Calculated properties

Task: estimate the HSE06 result for KCu$_3$Se$_2$ [C2/m].
Answer: theoretical largest E$_g$ near the Fermi energy 1.040 eV and theoretical ε(lowest unoccupied) − ε(highest occupied) 1.040 eV

Q: What does HSE06 give for a (100) slab of ScHfSn [P4/nmm] (12.5 Å thick film)?
A: The theoretical band gap E$_g$ is 0.00 eV.

Q: What does r2SCAN give for a (100) slab of ordered In$_{0.6}$Ga$_{0.4}$P [C2] (13.5 Å thick film)?
A: The average nearest-neighbor distance ⟨d$_{NN}$⟩ is 2.425 Å, the z$_{max}$ − z$_{min}$ of the slab's atomic positions is 13.72 Å and the minimum nearest-neighbour distance is 2.238 Å.

Task: estimate the WC result for a (100) slab of LaCo$_2$AsN [Cmcm] (5.6 Å thick film).
Answer: electronic density of states near the Fermi level (within about 0.2 eV) 0.991 states/eV per atom, spin polarisation in the vicinity of the Fermi level -4.60 % and largest on-site spin moment 0.414 μB

Task: estimate the r²SCAN+rVV10 result for Hf$_{13}$Re$_2$Te$_{10}$ [P1] (near configuration) (remark: doubtful).
Answer: pair association energy (negative favors association) 1.487 eV

Q: What does HSE06 give for CoAu$_3$Al$_6$ [P3m1]?
A: The electronic density of states near the Fermi level (within about 0.4 eV) is 0.172 states/eV per atom.

Task: estimate the PBEsol result for Hf$_3$Co$_2$Ge$_3$ [Cmcm].
Answer: electronic density of states near the Fermi level (within about 0.4 eV) 0.696 states/eV per atom

Q: What does rVV10 give for TaV$_2$WTe$_8$ [Imm2]?
A: The net magnetic moment μ is 0.15 μ_B/atom.

Q: What does PBEsol give for a (110) slab of L21 MgNi$_2$Sb (4.3 Å thick film) (remark: doubtful)?
A: The electronic density of states near the Fermi level (within about 0.2 eV) is 0.671 states/eV per atom.

Task: estimate the WC result for a (11$\bar{2}$0) slab of ordered Mg$_{1.5}$Zn$_{1.5}$La [R3m] (12.5 Å thick film) (remark: doubtful: it includes the strain energy of another functional's geometry).
Answer: surface energy per unit area 1.17 J m-2

Q: What does PBEsol+DMFT give for TiNi$_4$Al$_5$ [P4/mmm]?
A: The maximum dynamically screened moment of a d shell in the paramagnetic state is 0.276 μB, the max. instantaneous d moment is 1.662 μB and the quasiparticle mass renormalisation is 1.220.

Q: What does HSE06 give for a sheet of VTe5?
A: The electronic density of states near the Fermi level (within about 0.4 eV) is 0.237 states/eV per atom, the spin polarisation in the vicinity of the Fermi level is 53.55 % and the largest on-site spin moment is 1.818 μB.